Calculated properties

At the HSE06 on r2SCAN geometries (VASP) level, substitutional Ga on the Si site at the (5,3) triple Shockley stacking fault on the (0001) plane in hexagonal SiC in P6_3mc (4H structure, stacking in Zhdanov notation toward the Si-polar face, net charge -1, ΔE = E(site) − E(bulk h site on the polar fault's lower-energy side)) (remark: not checked against measurements; uncertain by about 0.01 eV from the potential step across the fault) shows a site energy at 0.9 Å from the fault center toward the anion face (cubic stacking) of 0.139 eV and a relative energy of the site with local hexagonal stacking 1.6 Å from the fault midplane on the cation-face side of 0.063 eV.